Calculated properties

crystal	symmetry	functional	remark	ΔE$_{mix}$ vs. C2/m Ba$_{5}$SnS$_{6}$ and C2/m Sr$_{5}$SnS$_{6}$ [meV atom⁻¹]
SnSr$_{4}$BaS$_{6}$	C2/m, #12	DFT-LDA	doubtful: it includes the strain energy of another functional's geometry	7.856